Within r²SCAN, the (010) facet of CsMn<sub>4</sub>SbS<sub>3</sub> (Cmcm) is found to have an ionisation energy of 3.03 eV.